Formula	Symmetry	Case	Method	Remark	Result
RhCo	-	film with its surfaces parallel to the (110) planes, ~9 Å slab cut parallel to the {100} planes of the cubic parent structure	MS-B86bl	-	density of states N(E) averaged over approximately E_F ± 0.2 eV 1.110 states/eV per atom; spin polarization around the Fermi energy -15.74 %; maximum atom-resolved spin moment 2.078 μB
Ta4Rh	I4/m	(110) surface, 15.1 Å thick film	GGA-PBEsol	-	density of states N(E) averaged over approximately E_F ± 0.2 eV 1.031 states/eV per atom
Mg4Pd2GaAl	P-6m2	(11-20) surface, 10.9 Å thick film	DFT-LDA	-	density of states N(E) averaged over approximately E_F ± 0.2 eV 0.512 states/eV per atom
Sr6N2OF3	C2/m	(010) surface, 5.6 Å thick film	MS1	doubtful: the average over energy may be far from the value at the Fermi level itself, and can even change the other way	density of states N(E) averaged over approximately E_F ± 0.2 eV 0.276 states/eV per atom
RhPt4Al5	P4/m	(101) surface, 11.3 Å thick film	HSE	-	density of states N(E) averaged over approximately E_F ± 0.2 eV 0.271 states/eV per atom
TaRh2Al	I4/mmm	(100) surface, 6.1 Å thick film	GGA-PBEsol	-	density of states N(E) averaged over approximately E_F ± 0.2 eV 0.882 states/eV per atom
TaRh4Al5	P4/mmm	(110) surface, 8.3 Å thick film	GGA-PBEsol	-	density of states N(E) averaged over approximately E_F ± 0.2 eV 0.476 states/eV per atom
La3Al3Si	Imm2	-	HSE	-	density of states N(E) averaged over approximately E_F ± 0.2 eV 0.562 states/eV per atom
LuAu3	Pmmn	(100) surface, 9.8 Å thick film	BEEF-vdW	doubtful	density of states N(E) averaged over approximately E_F ± 0.2 eV 0.379 states/eV per atom
Y4ZnGa3	Imm2	(100) surface, 9.9 Å film	GGA-PBEsol	-	density of states N(E) averaged over approximately E_F ± 0.2 eV 1.107 states/eV per atom
TaPd2Cu	P4/mmm	-	GGA-PBEsol	-	density of states N(E) averaged over approximately E_F ± 0.2 eV 0.578 states/eV per atom; avg. Fermi velocity v_F 4.656 10⁵ m/s
SrMgIn3	I-4m2	(100) surface, 9.3 Å thick film	GGA-PBEsol	doubtful	density of states N(E) averaged over approximately E_F ± 0.2 eV 0.478 states/eV per atom
CaCoSi	P4/nmm	(100) surface, 17.4 Å thick film	DFT-LDA	-	density of states N(E) averaged over approximately E_F ± 0.2 eV 0.713 states/eV per atom
TaFe	Pm-3m	(110) surface, 4.3 Å thick film	HSE	-	density of states N(E) averaged over approximately E_F ± 0.2 eV 0.510 states/eV per atom; spin polarization around the Fermi energy -29.63 %; maximum atom-resolved spin moment 2.336 μB
AuZn2Ga	P4/mmm	(110) surface, 12.3 Å film	r2SCAN+SOC	-	density of states N(E) averaged over approximately E_F ± 0.2 eV 0.249 states/eV per atom
MnCo4Ni4	-	film with its surfaces parallel to the (100) planes, ~11 Å thick, indexed on the ordered crystal's axes	r²SCAN	-	density of states N(E) averaged over approximately E_F ± 0.2 eV 0.898 states/eV per atom; spin polarization around the Fermi energy -74.24 %; maximum atom-resolved spin moment 3.567 μB